monoclinic Cu₂SiS₃(010)/cubic Si(100) stack | r2SCAN+rVV10 | work of separation: 1.22 J/m² | shortest distance across: 2.17 Å | interface dipole: 0.44 eV